Simulation summary

Hf3TeSe [P4/mmm, #123] by r²SCAN+rVV10 -> energy of formation -0.89 eV/atom
Mg5Zn4O9 [Cmc21] by HSE06 -> computed band gap 3.86 eV
Ba2Ti3O8 [Pmmn, #59] by r²SCAN -> computed band gap 2.70 eV
CsScF4 [P-62m, #189] by HSE06 -> computed least direct gap 8.95 eV